{"compound": "parallel-stacked bilayer MoSe2 in AbA AbA registry", "system": "at -4% biaxial strain, sites lettered from the bottom, anions in capitals", "method": "r2SCAN+rVV10", "remark": "not checked against measurements", "relative energy with respect to AbA BcB stacking [meV per unit cell]": 61.41, "d_int (distance between the layers' facing atomic planes) [angstrom]": 3.877}